We ran PBEsol on PdCo2RhO6 [R3, no. 146] (R3 ordering, 50% unlike pairs) and found that its net magnetic moment μ is 0.09 Bohr magnetons per atom.